DFT results

When a single Au adatom at a B step (with a triangular microfacet) of Pd(111) is calculated with transition-state theory on PBEsol (remark: the same calculation in r2SCAN+rVV10 missed its lab check on barriers; the program warned about an electronic state; only a scale, as the barrier is under 3 kT), the per-path rate constant for adatom hopping on the terrace at 250 °C is 8.4e+10 s⁻¹ and the per-path rate constant for adatom hopping on the terrace at 400 °C is 1.5e+11 s⁻¹.
When a single Sn adatom at a type-A step edge (square microfacet) of Ir(111) is calculated with transition-state theory on PBEsol with r2SCAN+rVV10's prefactor (remark: the same calculation in r2SCAN+rVV10 missed its lab check on barriers; only a scale, as the barrier is under 3 kT), the per-path rate constant for adatom hopping on the terrace at 400 °C is 1.2e+11 s⁻¹.